Within r2SCAN, Sr4AgAu3Bi4 (Cm) is found to have a heat of formation of -0.81 eV atom⁻¹.
Within r²SCAN+D3(BJ), CsK3H4 (I4/mmm) is found to have a heat of formation of -0.29 eV atom⁻¹.
Within PBEsol, KLuRuH6 (#216) is found to have a heat of formation of -0.41 eV atom⁻¹.
Within SCAN, AgPd2Sn (#99) (remark: doubtful: it includes the strain energy of another functional's geometry) is found to have a heat of formation of -0.19 eV atom⁻¹.